First-principles data

When MgO2SV [#123] is calculated with PBE, the mean atomic volume is 13.8 Å³ per atom.
We ran rev-vdW-DF2 on N2NbTi [#123] and found that its density of states N(E) averaged over approximately EF ± 0.2 eV is 0.449 states/eV per atom and its mean Fermi speed is 8.107 10⁵ m/s.
When AlAs2In2P [#44] (+1.5% shear strain between [010] and [001]) is calculated with HSE06@PBE, the calculated minimum vertical band gap is 1.251 eV.
We ran PBEsol on Cu6SeTe5 [Cm] and found that its density of states N(E) averaged over approximately EF ± 0.4 eV is 0.384 states/eV per atom.